r2SCAN run on Ag3P3H4 [C2/c] finished: net spin moment = 0.0 μ_B/atom
r2SCAN run on LiNOTi [Imma, orthorhombic] finished: net spin moment = 0.0 μ_B/atom
r²SCAN+U run on Fe3Na4O8Sb [P4_32_12, tetragonal] finished: net spin moment = 0.0 μ_B/atom
r²SCAN+rVV10 run on Li2SCl6 [P42/mnm] finished: net spin moment = 0.0 μ_B/atom
PBEsol run on vanadium tungsten oxide (V4WO13) [Pmm2, orthorhombic] finished: net spin moment = 0.0 μ_B/atom
r²SCANh run on BaO4SiZn [P6_3, hexagonal] finished: net spin moment = 0.0 μ_B/atom
r²SCAN+rVV10 run on vacancy-ordered double perovskite Br6Cs2Ti finished: net spin moment = 0.0 μ_B/atom
r2SCAN run on Dy2S2Se [P-3m1, trigonal] (remark: 4f moments left out) finished: net spin moment = 0.0 μ_B/atom
r2SCAN run on BaPd4Ge4 [I422] finished: net spin moment = 0.0 μ_B/atom
r²SCAN+rVV10 run on SbAsTe2I2 [Cm] finished: net spin moment = 0.0 μ_B/atom
r2SCAN run on yttrium manganese oxide (YMn3O6) [Pban, orthorhombic] finished: net spin moment = 0.4 μ_B/atom
PBE run on breithauptite (NiSb) [P6_3/mmc, hexagonal] finished: net spin moment = 0.0 μ_B/atom
r2SCAN run on K5Na7O6 [C2] finished: net spin moment = 0.0 μ_B/atom
r2SCAN run on Cu7O8 [Immm] finished: net spin moment = 0.1 μ_B/atom
r²SCAN+U run on rubidium sodium manganese oxide (Rb2NaMnO4) [P2_1/m, monoclinic] (remark: the magnetic order is undecided) finished: net spin moment = 0.2 μ_B/atom
r²SCAN+rVV10 run on NdO(OH) [P21] (remark: 4f moments left out) finished: net spin moment = 0.0 μ_B/atom
r2SCAN run on potassium barium osmium oxide (KBaOsO4) [I4mm, tetragonal] finished: net spin moment = 0.0 μ_B/atom
r2SCAN run on Li8O9Sb2 [P-1, triclinic] finished: net spin moment = 0.0 μ_B/atom
r²SCAN+U run on manganese iron gallium oxide (MnFeGaO4) [Cm, monoclinic] finished: net spin moment = 0.0 μ_B/atom; vs observed: MnFeGaO4 (spinel, Fd-3m): saturation moment per atom 0.119 μB (quenched)
r²SCAN+rVV10 run on AsSSbTe [P2_1/m, monoclinic] finished: net spin moment = 0.0 μ_B/atom
r²SCAN+rVV10 run on potassium beryllium nitride (K4BeN2) [R-3m, rhombohedral] finished: net spin moment = 0.0 μ_B/atom
r²SCAN+U run on H2MnO3 [P-1, triclinic] finished: net spin moment = 0.0 μ_B/atom
PBE run on barium uranium gold silicide (BaUAu4Si4) [P4/mmm, tetragonal] finished: net spin moment = 0.0 μ_B/atom
r2SCAN run on Fe2GeS4 [I-42m, tetragonal] finished: net spin moment = 0.0 μ_B/atom